Computed values

[PET-OMat-S (machine-learned potential)] NbSn in Cmcm, (001) surface, 17.7 Å film: surface formation energy = 1.63 J m⁻²
[PBE0] BaMnGa₃ in P4/mmm, no. 123 (remark: doubtful): theoretical maximum gap around the Fermi energy = 0.274 eV, theoretical E_gap (HOMO-LUMO) = 0.274 eV
[SevenNet-l3i5 (machine-learned potential)] CdHg₂Zn₂Te₅ in P1, no. 1, substitutional Li impurity at the Zn site (Li_Zn) (site 2 of 2), 1 in every 6 substituted: substitution energy E_sub = -0.72 eV
[optB88-vdW] ZrTiPd₁₄ in P4/mmm, no. 123, neutral Pd vacancy (V_Pd) (site 4 of 5), 32-atom host supercell: density of electronic states g(E) within roughly 0.4 eV on either side of the Fermi level = 0.939 states/eV per atom